Simulation summary

formula; symmetry; method; result
Sc6Si2SeS3; C2/m; DFT (r2SCAN); "unscreened Drude plasma energy 3.85 eV; lowest bare plasma energy over all polarisations 3.41 eV; lowest plasmon frequency 18.05 eV; solar absorptance of an opaque sample 56 %; visible light transmittance of a 10 nm film 39 %; width of the hyperbolic frequency range 0.00 eV"
CuCr2O5; C2/c; r2SCAN+U; "B/G ratio 2.02; v_l 7.53 km s⁻¹; transverse speed of sound 4.11 km s⁻¹; average elastic wave velocity v_m 4.59 km s⁻¹; θ_D 636 K; minimal lattice thermal conductivity (k_min) 1.9 W/(m K)"
ZrPt6Cd; P4/mmm; DFT (r2SCAN); theoretical bandgap 0.00 eV
EuNiF5; C2/c; r2SCAN+U; electron effective mass m* 21.00 m_e
Ni2Sb3As; Pm; DFT (r2SCAN); bandgap calculated with spin–orbit coupling (SOC) 0.00 eV
CaV2F12; P-1; r2SCAN+rVV10; "average partial charge on calcium by Bader partitioning 1.72 e; average partial charge on vanadium by Bader partitioning 2.63 e; average partial charge on fluorine by Bader partitioning -0.58 e"
MgCdZn2Te4; I-42m; r2SCAN+rVV10 shifted to the HSE06 gap; "theoretical absorption threshold measured from the band-gap energy 0.05 eV; threshold energy for direct absorption of 10 per micrometer 3.31 eV; α_direct at λ = 589 nm 0.00 per μm; ideal PCE at 0.5 μm absorber thickness (direct transitions only) 15.9 %"
C32H34N4O10; P-1; r2SCAN+rVV10; "shortest H–O distance 0.98 angstrom; shortest C–H distance 1.08 angstrom; shortest C–O distance 1.21 angstrom; shortest C–N distance 1.33 angstrom; distance between nearest carbon atoms 1.38 angstrom"
V6WRh; Cmmm; DFT (r2SCAN); "second-order elastic constant C44 107 GPa; second-order elastic constant C55 59.5 GPa; second-order elastic constant C66 46.1 GPa"
HfSn2; P6222; DFT (r2SCAN); "imaginary dielectric function ε_2 (interband only) at 3 eV 16; imaginary dielectric function ε_2 (interband only) at 5 eV 14"
Tl2CrPu3O12; C2/m; r2SCAN+U; enthalpy of formation -2.19 eV atom⁻¹
CrZrTe4; P2/m; r2SCAN+rVV10; total DOS at the Fermi energy calculated with SOC 0.36 per eV per atom